Calculated properties

Si(110):H (1 H per top Si), etch step (*Si)(*SiH)2SiH + HF(g) → (*SiH)2SiHF + *SiH (HF breaking the Si-Si back bond), supercell cross-section 1.25 nm² by HSE06-D3(BJ)//r2SCAN+rVV10 (remark: not checked against measurements) => adsorption energy before reaction (negative if bound) -0.12 eV, reaction energy (from the separated reactants to the product) -0.42 eV
amorphous SiO$_2$ with an OH coverage of 4.1 nm⁻², etch step (*O)3Si(OH) + HF(g) → (*O)3SiF + H2O(g) (HF replacing OH), Si site with initial Si–O bond lengths of 1.60, 1.63, 1.64 and 1.64 Å, cell area 1.45 nm² by r2SCAN+rVV10 (remark: not checked against measurements; one patch of a glass that a learned potential made; one site of one small amorphous model; the surface is metastable, as it has a lower form) => adsorption energy before reaction (negative if bound) -0.56 eV, reaction energy (from the separated reactants to the separated products) -0.26 eV, reaction energy (from the separated reactants to the separated products, at the best site found) -0.31 eV, reaction energy (from the separated reactants to the adsorbed products, before desorption) -0.63 eV, desorption energy of the gaseous product 0.37 eV
clean, 2×1-reconstructed three-layer Ge film on Si(001), reaction Si2H6(g) → Si2H5* + H* (dissociative adsorption) at the two atoms of one dimer (bare Ge and bare Ge), periodic surface cell, 2.36 nm² by RPBE//r2SCAN+rVV10 (remark: not checked against measurements) => adsorption energy before reaction (negative if bound) 0.23 eV, reaction energy (from the separated reactants to the product) -0.64 eV